Relaxed structures from a DFT study of these cases:
- Au on Si's site with added H near the interface of SiO2 on Si(001)
- Au on Si's site near the interface of SiO2 on Si(001)

They can include metastable forms and reference structures, such as a clean host or a free molecule. Learned potentials proposed many of the starting structures, and made any amorphous part.

A periodic cell (AuH6O86Si165, charge -1), relaxed in r2SCAN:
258
Lattice="12.1738 0 0 0 12.1738 0 -0.3008 0.1299 29.8115" pbc="T T T"
O 5.956 6.056 0.093
Si 9.329 11.241 0.117
O 3.789 1.388 0.196
Si 2.445 8.945 0.387
Si 2.239 0.921 0.528
O 10.392 10.081 0.469
Si 4.468 5.54 0.632
Si 11.71 7.675 0.622
Si 7.086 10.556 0.626
Si 5.267 1.918 0.688
Si 11.882 3.907 0.719
Si 7.439 6.607 0.674
Si 9.535 3.276 0.888
O 9.846 0.293 1.023
Si 2.297 10.979 1.661
Si 3.493 7.33 1.807
Si 6.088 0.076 1.915
Si 1.091 2.434 1.934
Si 7.173 8.578 1.927
Si 10.885 9.427 1.916
Si 8.387 4.955 2.035
Si 12.075 5.866 1.973
Si 4.796 3.727 2.067
Si 9.633 1.393 2.222
Si 0.492 10.417 3.15
Si 4.142 11.559 3.13
Si 1.739 6.639 3.248
Si 5.29 8.001 3.233
Si 2.89 3.134 3.312
Si 9.012 9.084 3.317
Si 7.77 0.69 3.433
Si 11.56 1.786 3.44
Si 6.611 4.279 3.412
Si 10.222 5.554 3.381
Si 1.094 8.549 4.531
Si 3.515 1.208 4.558
Si 5.955 6.175 4.641
Si 4.702 9.8 4.609
Si 10.848 3.679 4.689
Si 2.335 4.917 4.713
Si 8.407 10.951 4.651
Si 12.108 12.113 4.707
Si 7.159 2.478 4.796
Si 9.62 7.341 4.756
Si 1.76 0.589 6.024
Si 5.279 1.839 6.035
Si 0.496 4.303 6.041
Si 4.161 5.533 6.044
Si 11.495 7.968 6.011
Si 2.888 9.156 5.973
Si 6.54 10.372 5.977
Si 10.238 11.548 6.009
Si 9.029 3.073 6.068
Si 7.762 6.74 6.053
Si 9.632 1.207 7.356
Si 1.135 2.448 7.353
Si 4.714 3.687 7.403
Si 8.387 4.904 7.405
Si 12.074 6.132 7.386
Si 3.517 7.358 7.383
Si 7.138 8.576 7.378
Si 10.862 9.766 7.398
Si 2.317 10.945 7.412
Si 5.935 12.181 7.367
Si 7.783 0.629 8.694
Si 11.478 1.803 8.671
Si 10.236 5.52 8.729
Si 8.984 9.2 8.691
Si 2.893 3.107 8.792
Si 6.552 4.286 8.756
Si 1.713 6.719 8.77
Si 5.335 7.957 8.763
Si 0.493 10.345 8.804
Si 4.139 11.566 8.771
Si 10.885 3.621 10.007
Si 9.554 7.372 10.02
Si -0.09 0.048 10.11
Si 3.542 1.26 10.103
Si 7.191 2.442 10.067
Si 5.894 6.104 10.122
Si 8.405 11.018 10.085
Si 2.283 4.929 10.202
Si 1.067 8.485 10.173
Si 4.731 9.755 10.157
Si 5.39 1.855 11.449
Si 9.055 3.064 11.355
Si 7.766 6.726 11.401
Si 10.236 11.654 11.447
Si 1.729 0.677 11.483
Si 0.41 4.274 11.513
Si 11.321 7.878 11.464
Si 2.913 9.082 11.52
Si 6.6 10.394 11.466
Si 4.119 5.532 11.59
Si 11.125 5.802 12.631
Si 8.7 4.968 12.663
Si 10.818 9.792 12.746
Si 6.018 0.061 12.832
Si 9.717 1.354 12.823
Si 7.208 8.547 12.789
Si 2.325 10.976 12.768
Si 1.224 2.514 12.903
Si 4.918 3.679 12.858
Si 3.441 7.317 13.011
Si 9.031 9.19 14.126
Si 0.454 10.443 14.075
Si 4.167 11.518 14.123
Si 7.877 0.757 14.16
Si 6.814 4.29 14.211
Si 5.392 7.965 14.155
Si 11.534 2.013 14.253
Si 3.153 2.966 14.293
Au 1.628 6.654 14.51
Si 11.488 5.966 14.88
Si 8.408 11.06 15.434
Si -0.113 12.236 15.441
Si 6.09 6.169 15.452
Si 0.932 8.703 15.535
Si 4.792 9.76 15.548
Si 3.647 1.063 15.615
Si 2.591 4.753 15.646
Si 9.853 7.512 15.555
Si 7.276 2.44 15.736
Si 11.111 3.801 15.77
Si 8.031 6.615 16.648
Si 1.803 0.121 16.81
Si 2.803 9.364 16.782
Si 6.467 10.936 16.759
Si 10.268 11.542 16.778
Si 9.018 3.623 16.908
Si 5.607 1.073 16.972
Si 4.422 5.528 16.976
Si 11.247 8.683 17.024
Si 0.864 4.266 17.118
O 8.382 5.11 17.186
O 2.357 10.844 17.352
O 10.733 10.153 17.532
O 0.58 5.766 17.729
H 9.938 0.376 17.822
H 4.985 4.385 17.764
O 7.857 7.648 17.903
O 3.056 8.38 18.093
O 1.278 0.813 18.194
O 6.921 10.19 18.17
O 11.456 7.899 18.445
O 9.348 3.162 18.452
O 1.163 3.409 18.483
Si 4.166 7.283 18.586
Si 7.029 8.697 18.794
Si 11.856 6.407 18.895
O 5.527 8.121 18.928
O 10.527 5.513 19.101
Si 4.71 1.301 19.202
Si 1.653 2.041 19.16
O 3.264 2.061 19.343
Si 9.792 4.179 19.639
O 4.509 11.959 19.819
O 3.768 6.661 20.058
O 5.699 2.129 20.19
O 0.575 6.486 20.226
O 7.821 8.809 20.202
O 10.85 3.381 20.537
O 8.505 4.658 20.474
H 2.22 11.057 20.487
O 0.848 1.848 20.56
O 6.12 5.704 20.778
Si 3.55 11.373 21.008
O 8.052 1.464 21.085
O 8.733 11.123 21.14
O 10.624 0.831 21.188
Si 11.586 2.145 21.238
Si 4.723 6.328 21.329
H 2.237 8.484 21.434
Si 6.609 2.035 21.518
Si 7.327 4.933 21.518
Si 8.112 9.681 21.527
Si 9.132 0.414 21.666
O 4.162 10.021 21.661
Si 0.601 6.966 21.75
O 6.793 3.524 22.122
O 11.372 7.715 22.054
O 1.875 7.898 22.101
O 3.422 0.314 22.178
O 5.097 7.658 22.169
O 4.024 5.21 22.271
O 6.702 9.829 22.299
O 9.168 8.993 22.524
Si 5.232 9.214 22.562
O 5.91 1.094 22.654
O 0.697 5.644 22.676
O 11.798 2.605 22.779
O 7.811 5.851 22.769
O 3.901 2.667 23.144
Si 4.372 1.129 23.193
O 9.985 4.541 23.227
Si 10.401 8.24 23.219
O 9.012 0.503 23.282
Si 3.88 4.221 23.539
Si 11.007 3.476 23.887
Si 8.982 5.641 23.863
O 9.795 7.015 24.101
O 2.458 4.488 24.25
Si 1.063 5.272 24.195
O 11.265 9.173 24.232
O 4.971 9.398 24.162
O 11.279 0.205 24.466
Si 9.832 0.908 24.602
O 4.247 0.449 24.669
O 5.036 4.497 24.651
O 10.084 2.493 24.777
O -0.084 4.28 24.784
O 1.137 6.634 25.043
O 1.689 11.981 24.95
O 4.789 7.034 25.116
O 8.397 5.116 25.269
Si 5.421 8.487 25.428
O 7.049 8.479 25.587
Si 0.214 12.142 25.602
Si 3.083 12.272 25.741
Si 4.93 5.598 25.833
Si 11.165 9.375 25.844
O 9.043 0.418 25.901
O 9.572 9.418 26.116
O -0.247 10.741 26.316
O 0.304 1.312 26.546
Si 1.109 7.367 26.477
O 2.245 8.521 26.483
O 11.852 8.123 26.63
Si 8.049 9.249 26.615
O 2.899 1.39 26.713
Si 7.736 5.061 26.734
O 3.658 5.231 26.742
O 6.263 5.724 26.729
O 3.308 11.001 26.711
O 7.426 10.734 26.813
O 4.804 8.962 26.854
O 7.444 3.536 27.169
Si 3.312 9.474 27.236
Si 8.245 12.079 27.183
Si 1.545 1.922 27.439
O 1.732 3.543 27.595
O 1.382 6.209 27.598
O 7.232 1.023 27.743
Si 2.466 4.996 27.799
O 8.706 5.858 27.765
O 8.13 8.45 28.016
Si 7.257 2.504 28.391
O 9.288 11.724 28.364
Si 8.712 7.14 28.792
O 3.004 9.376 28.824
O 1.252 1.206 28.864
H -0.197 4.28 29.12
O 5.862 2.609 29.225
H 6.005 10.475 29.189
O 8.531 2.777 29.341
O 3.155 5.13 29.259
O 10.245 7.421 29.308
O 0.646 8.454 29.794

A periodic cell (AuH6O86Si165, charge -2, net moment 1 μB), relaxed in r2SCAN:
258
Lattice="12.1738 0 0 0 12.1738 0 -0.3008 0.1299 29.8115" pbc="T T T"
O 5.969 6.078 0.088
Si 9.348 11.247 0.125
O 3.808 1.396 0.195
Si 2.457 8.955 0.403
Si 2.26 0.924 0.537
O 10.408 10.087 0.484
Si 4.483 5.557 0.633
Si 11.726 7.68 0.636
Si 7.103 10.57 0.631
Si 5.288 1.928 0.685
Si 11.901 3.915 0.727
Si 7.456 6.624 0.667
Si 9.554 3.289 0.893
O 9.868 0.31 1.012
Si 2.311 10.987 1.679
Si 3.509 7.343 1.82
Si 6.102 0.088 1.92
Si 1.11 2.438 1.939
Si 7.192 8.592 1.931
Si 10.9 9.431 1.931
Si 8.405 4.972 2.03
Si 12.093 5.872 1.984
Si 4.816 3.741 2.061
Si 9.652 1.401 2.221
Si 4.158 11.571 3.144
Si 5.311 8.016 3.241
Si 0.5 10.426 3.167
Si 2.908 3.151 3.308
Si 1.752 6.651 3.261
Si 9.025 9.098 3.333
Si 7.79 0.699 3.432
Si 11.574 1.791 3.443
Si 6.632 4.293 3.406
Si 10.236 5.564 3.387
Si 1.106 8.559 4.548
Si 3.526 1.232 4.558
Si 5.974 6.184 4.642
Si 4.727 9.814 4.626
Si 10.864 3.684 4.689
Si 2.347 4.925 4.722
Si 8.418 10.969 4.668
Si 12.103 12.12 4.725
Si 7.187 2.492 4.787
Si 9.632 7.351 4.766
Si 1.758 0.625 6.017
Si 5.309 1.851 6.018
Si 4.18 5.541 6.042
Si 11.5 7.986 6.027
Si 2.907 9.17 5.98
Si 6.563 10.385 6.008
Si 10.232 11.568 6.049
Si 9.051 3.078 6.073
Si 0.5 4.318 6.05
Si 7.777 6.742 6.062
Si 5.951 0.039 7.38
Si 9.636 1.237 7.406
Si 1.116 2.465 7.373
Si 4.747 3.687 7.385
Si 8.415 4.904 7.408
Si 12.074 6.147 7.398
Si 3.536 7.363 7.385
Si 7.161 8.572 7.399
Si 10.852 9.775 7.426
Si 2.332 10.987 7.385
Si 7.778 0.659 8.746
Si 11.461 1.871 8.747
Si 2.924 3.096 8.75
Si 6.583 4.278 8.745
Si 10.24 5.537 8.758
Si 1.721 6.737 8.759
Si 5.355 7.952 8.774
Si 8.994 9.158 8.754
Si 0.506 10.424 8.767
Si 4.141 11.597 8.759
Si -0.099 0.085 10.14
Si 3.521 1.268 10.114
Si 7.176 2.479 10.136
Si 10.877 3.706 10.114
Si 2.33 4.906 10.129
Si 5.962 6.089 10.114
Si 9.583 7.333 10.125
Si 1.089 8.573 10.091
Si 4.734 9.781 10.123
Si 8.389 11.003 10.091
Si 11.426 7.948 11.428
Si 10.213 11.628 11.442
Si 1.713 0.712 11.534
Si 5.329 1.88 11.497
Si 9.024 3.127 11.459
Si 0.514 4.329 11.509
Si 4.152 5.511 11.5
Si 7.767 6.695 11.508
Si 2.914 9.119 11.46
Si 6.567 10.404 11.462
Si 9.62 1.298 12.79
Si -0.004 6.21 12.79
Si 3.443 7.285 12.834
Si 7.126 8.56 12.803
Si 10.807 9.786 12.762
Si 2.283 10.966 12.769
Si 5.952 12.227 12.839
Si 4.699 3.678 12.904
Si 8.408 4.881 12.92
Si 1.144 2.549 12.97
Si 10.358 5.585 14.126
Si 5.271 7.976 14.143
Si 8.959 9.202 14.101
Si 0.452 10.371 14.116
Si 4.097 11.538 14.132
Si 7.793 0.758 14.165
Si 11.404 1.885 14.202
Si 6.52 4.249 14.269
Au 1.718 6.674 14.381
Si 2.973 3.113 14.455
Si 9.727 7.434 15.43
Si 8.35 11.062 15.423
Si 10.735 3.709 15.53
Si 5.977 6.207 15.472
Si 11.999 12.159 15.467
Si 3.541 1.1 15.599
Si 1 8.624 15.564
Si 4.683 9.767 15.57
Si 7.059 2.402 15.741
Si 2.593 5.011 15.863
Si 7.935 6.628 16.625
O 11.912 3.778 16.676
Si 6.405 10.911 16.729
Si 1.734 0.186 16.817
Si 10.224 11.373 16.796
Si 8.771 3.586 16.853
Si 11.279 8.5 16.861
Si 2.716 9.449 16.887
Si 5.489 1.008 16.958
Si 4.459 5.606 17.135
O 8.235 5.109 17.174
Si 0.951 4.581 17.437
O 10.607 9.895 17.424
O 2.309 10.949 17.459
H 9.947 0.117 17.934
O 7.771 7.645 17.899
H 5.103 4.533 17.96
O 1.221 1.05 18.105
O 11.577 7.641 18.218
O 3.033 8.478 18.207
O 6.91 10.21 18.151
O 9.212 3.105 18.369
O 1.424 3.624 18.699
Si 11.937 6.151 18.726
Si 4.16 7.39 18.671
Si 7.02 8.734 18.804
O 10.499 5.404 18.956
O 5.511 8.22 19.059
Si 4.737 1.222 19.218
Si 1.706 2.128 19.194
O 3.295 1.953 19.436
Si 9.741 4.108 19.532
O 4.583 11.89 19.868
O 5.764 2.068 20.157
O 0.514 6.323 20.153
O 3.748 6.768 20.159
O 7.863 8.843 20.185
O 10.796 3.288 20.422
O 8.505 4.639 20.428
H 2.253 11.044 20.503
O 0.857 1.848 20.556
O 6.128 5.733 20.749
Si 3.58 11.336 21.035
O 8.113 1.511 21.129
H 2.445 7.972 21.146
O 8.714 11.151 21.146
O 10.66 0.791 21.222
Si 11.584 2.133 21.197
Si 4.759 6.346 21.364
Si 6.638 2.038 21.507
Si 7.336 4.938 21.471
Si 8.133 9.694 21.523
Si 0.568 6.929 21.63
Si 9.157 0.419 21.69
O 4.192 9.996 21.709
O 1.744 8.022 21.806
O 11.342 7.637 22.023
O 6.769 3.543 22.084
O 3.463 0.291 22.201
O 4.063 5.202 22.276
O 5.138 7.638 22.257
O 6.737 9.806 22.325
O 9.212 9.023 22.506
O 0.771 5.662 22.627
Si 5.265 9.208 22.604
O 5.947 1.104 22.657
O 11.791 2.658 22.719
O 7.815 5.854 22.729
Si 4.41 1.121 23.198
O 3.928 2.658 23.156
O 9.985 4.566 23.205
Si 10.418 8.223 23.19
O 9.036 0.488 23.309
Si 3.91 4.213 23.541
Si 11.021 3.51 23.849
Si 8.971 5.655 23.84
Si 1.1 5.294 24.15
O 9.77 7.034 24.094
O 2.484 4.491 24.241
O 11.308 9.143 24.197
O 5.009 9.41 24.205
O 11.331 0.235 24.448
Si 9.879 0.927 24.602
O 4.297 0.455 24.686
O -0.064 4.318 24.736
O 5.062 4.499 24.657
O 10.12 2.517 24.752
O 1.736 11.989 24.946
O 1.185 6.653 25.01
O 4.802 7.039 25.145
O 8.383 5.126 25.246
Si 5.449 8.486 25.461
O 7.077 8.467 25.611
Si 0.256 12.145 25.586
Si 3.126 12.274 25.746
Si 4.947 5.594 25.843
Si 11.201 9.365 25.805
O 9.122 0.448 25.925
O 9.609 9.416 26.081
O -0.212 10.734 26.273
O 0.34 1.302 26.547
Si 1.142 7.364 26.455
O 2.28 8.517 26.492
O 11.884 8.119 26.605
Si 8.093 9.259 26.605
O 2.934 1.386 26.726
Si 7.754 5.073 26.726
O 3.676 5.212 26.745
O 6.275 5.721 26.745
O 3.34 10.998 26.715
O 7.476 10.751 26.779
O 4.835 8.96 26.89
O 7.478 3.546 27.166
Si 8.292 12.091 27.18
Si 3.338 9.474 27.252
Si 1.575 1.912 27.449
O 1.753 3.534 27.608
O 1.395 6.198 27.572
O 7.273 1.031 27.735
O 8.728 5.885 27.742
Si 2.481 4.992 27.799
O 8.184 8.484 28.018
Si 7.286 2.512 28.388
O 9.315 11.715 28.37
Si 8.736 7.155 28.787
O 3.014 9.388 28.836
O 1.274 1.194 28.87
H -0.179 4.29 29.128
O 5.886 2.607 29.216
H 6.033 10.49 29.186
O 8.555 2.791 29.341
O 3.164 5.154 29.259
O 10.267 7.422 29.314
O 0.661 8.462 29.805

A periodic cell (AuH6O86Si165, charge +1), relaxed in HSE06:
258
Lattice="12.1738 0 0 0 12.1738 0 -0.3008 0.1299 29.8115" pbc="T T T"
O 0.96 8.344 0.045
O 5.974 6.098 0.141
Si 9.363 11.278 0.137
O 3.813 1.393 0.262
Si 2.455 8.969 0.423
O 10.42 10.125 0.52
Si 2.26 0.939 0.569
Si 5.294 1.933 0.721
Si 4.484 5.574 0.65
Si 7.462 6.639 0.698
Si 11.718 7.699 0.661
Si 7.122 10.588 0.659
Si 11.9 3.929 0.77
Si 9.555 3.309 0.931
O 9.863 0.335 1.042
Si 2.319 10.999 1.706
Si 3.515 7.359 1.839
Si 6.113 0.095 1.953
Si 1.11 2.453 1.975
Si 12.094 5.891 2.013
Si 7.205 8.612 1.959
Si 10.904 9.454 1.952
Si 4.82 3.756 2.082
Si 8.41 4.991 2.068
Si 9.652 1.418 2.248
Si 0.514 10.437 3.188
Si 4.168 11.579 3.164
Si 2.916 3.165 3.327
Si 1.763 6.663 3.276
Si 5.321 8.029 3.255
Si 6.635 4.303 3.43
Si 10.241 5.58 3.414
Si 9.036 9.118 3.361
Si 7.797 0.709 3.463
Si 11.577 1.803 3.471
Si 3.538 1.244 4.57
Si 1.122 8.569 4.559
Si 4.743 9.824 4.64
Si 10.868 3.701 4.711
Si 2.359 4.939 4.734
Si 5.987 6.2 4.655
Si 8.436 10.987 4.699
Si 12.118 12.13 4.741
Si 7.194 2.503 4.811
Si 9.646 7.367 4.785
Si 1.773 0.637 6.025
Si 5.315 1.857 6.033
Si 4.196 5.552 6.047
Si 11.519 7.996 6.034
Si 2.923 9.179 5.984
Si 6.577 10.39 6.023
Si 9.055 3.096 6.096
Si 0.515 4.329 6.055
Si 7.791 6.756 6.077
Si 10.257 11.591 6.071
Si 5.969 0.042 7.386
Si 9.669 1.267 7.425
Si 1.137 2.481 7.375
Si 4.765 3.702 7.389
Si 8.421 4.926 7.432
Si 12.094 6.157 7.397
Si 3.557 7.374 7.383
Si 7.181 8.581 7.415
Si 10.87 9.782 7.426
Si 2.349 10.993 7.38
Si 7.807 0.663 8.73
Si 2.948 3.1 8.744
Si 1.745 6.747 8.749
Si 11.502 1.908 8.771
Si 6.586 4.286 8.768
Si 10.27 5.546 8.761
Si 5.367 7.95 8.783
Si 9.018 9.176 8.759
Si 0.521 10.435 8.754
Si 4.152 11.594 8.755
Si -0.081 0.088 10.121
Si 3.56 1.272 10.093
Si 7.232 2.478 10.115
Si 2.363 4.922 10.114
Si 5.976 6.108 10.147
Si 9.592 7.333 10.108
Si 1.105 8.578 10.068
Si 4.768 9.779 10.121
Si 8.409 11.02 10.088
Si 10.915 3.751 10.153
Si 5.401 1.847 11.444
Si 11.421 8.019 11.401
Si 2.903 9.149 11.449
Si 10.223 11.683 11.429
Si 1.741 0.71 11.477
Si 9.066 3.125 11.465
Si 4.152 5.447 11.546
Si 7.806 6.684 11.516
Si 6.59 10.404 11.459
Si 0.607 4.36 11.551
Si 10.769 9.829 12.726
Si 2.32 10.998 12.747
Si 9.672 1.327 12.823
Si -0.083 6.285 12.789
Si 3.574 7.354 12.812
Si 7.154 8.547 12.77
Si 6.001 12.226 12.826
Si 1.21 2.516 12.928
Si 4.819 3.602 12.883
Si 8.457 4.872 12.913
Si 0.449 10.394 14.024
Si 8.954 9.216 14.096
Si 4.157 11.498 14.103
Si 7.832 0.751 14.164
Si 11.495 1.928 14.203
Si 10.372 5.544 14.198
Si 5.37 7.929 14.204
Si 3.101 2.892 14.342
Si 6.607 4.203 14.292
Au 1.791 6.484 14.336
Si 0.987 8.537 15.324
Si 9.668 7.415 15.393
Si 8.362 11.063 15.431
Si -0.118 12.184 15.425
Si 5.981 6.112 15.508
Si 4.79 9.755 15.528
Si 3.615 0.972 15.645
Si 10.961 3.739 15.626
Si 2.705 4.729 15.711
Si 7.164 2.375 15.766
Si 7.937 6.589 16.66
Si 2.824 9.205 16.693
Si 10.28 11.409 16.718
Si 11.24 8.426 16.798
Si 6.443 10.915 16.779
Si 1.774 12.157 16.808
Si 8.92 3.56 16.883
Si 0.757 4.239 16.929
Si 5.548 1.016 17.018
O 8.325 5.069 17.107
Si 4.454 5.412 17.133
O 10.789 9.928 17.198
O 2.174 10.614 17.195
O 0.531 5.664 17.67
H 10.037 0.078 17.916
H 5.123 4.293 17.857
O 7.834 7.609 17.921
O 3.051 8.23 17.991
O 0.99 3.154 18.121
O 6.903 10.146 18.157
O 1.355 0.589 18.255
O 11.437 7.776 18.267
O 9.255 3.113 18.416
Si 4.168 7.224 18.636
Si 11.78 6.306 18.821
Si 7.014 8.67 18.817
O 5.506 8.1 18.91
Si 1.588 1.975 19.044
O 10.425 5.453 18.961
Si 4.599 1.304 19.223
O 3.194 2.154 19.226
Si 9.706 4.151 19.59
O 4.301 11.985 19.813
O 3.737 6.721 20.136
O 5.62 2.09 20.197
O 0.427 6.378 20.182
O 7.801 8.815 20.211
O 0.78 1.903 20.44
O 8.442 4.66 20.427
O 10.791 3.394 20.474
H 2.116 10.998 20.642
O 6.104 5.748 20.79
O 10.578 0.858 21.138
O 7.994 1.444 21.089
H 2.433 7.968 21.123
O 8.717 11.129 21.139
Si 3.453 11.38 21.089
Si 11.539 2.167 21.18
Si 4.729 6.357 21.393
Si 6.553 2.018 21.518
Si 7.296 4.93 21.513
Si 8.107 9.689 21.542
Si 9.106 0.423 21.666
Si 0.544 6.984 21.67
O 4.199 10.093 21.715
O 1.721 8.08 21.757
O 6.739 3.52 22.076
O 11.329 7.691 22.059
O 3.364 0.361 22.218
O 5.062 7.699 22.211
O 4.035 5.227 22.303
O 6.712 9.822 22.327
O 9.174 9.007 22.516
O 0.788 5.713 22.636
Si 5.232 9.254 22.615
O 5.865 1.095 22.664
O 11.781 2.638 22.705
O 7.791 5.817 22.771
Si 4.339 1.148 23.232
O 3.896 2.692 23.186
O 9.977 4.561 23.204
Si 10.384 8.239 23.23
O 9.036 0.521 23.279
Si 3.887 4.242 23.578
Si 11.015 3.501 23.841
Si 8.967 5.636 23.867
O 9.75 7.024 24.096
Si 1.082 5.323 24.166
O 11.257 9.159 24.239
O 4.987 9.418 24.212
O 2.47 4.536 24.271
O 11.298 0.236 24.488
Si 9.851 0.933 24.604
O 4.238 0.466 24.702
O 10.111 2.518 24.744
O -0.07 4.317 24.709
O 5.05 4.527 24.671
O 1.137 6.672 25.033
O 1.694 12.002 24.985
O 4.8 7.057 25.17
O 8.406 5.112 25.28
Si 5.429 8.51 25.483
O 7.052 8.51 25.643
Si 0.22 12.155 25.632
Si 3.082 0.112 25.78
O 9.06 0.461 25.909
Si 4.948 5.613 25.867
Si 11.171 9.377 25.85
O 9.584 9.421 26.131
O -0.247 10.746 26.314
Si 1.12 7.378 26.481
O 2.255 8.528 26.519
O 0.315 1.308 26.599
O 11.865 8.133 26.639
O 6.287 5.734 26.748
Si 8.069 9.278 26.65
O 3.303 11.014 26.745
O 2.907 1.399 26.755
Si 7.76 5.08 26.752
O 3.688 5.218 26.776
O 7.465 10.768 26.845
O 4.804 8.987 26.901
O 7.473 3.564 27.212
Si 8.285 12.113 27.203
Si 3.309 9.49 27.27
Si 1.556 1.931 27.48
O 1.748 3.551 27.643
O 1.398 6.207 27.585
O 7.282 1.053 27.782
Si 2.484 5.006 27.818
O 8.725 5.896 27.772
O 8.16 8.487 28.055
Si 7.287 2.531 28.428
O 9.325 11.752 28.387
Si 8.733 7.165 28.807
O 1.275 1.227 28.914
O 2.999 9.401 28.86
H -0.175 4.297 29.173
H 6.026 10.5 29.235
O 5.893 2.611 29.266
O 3.165 5.18 29.282
O 8.547 2.827 29.389
O 10.255 7.437 29.357
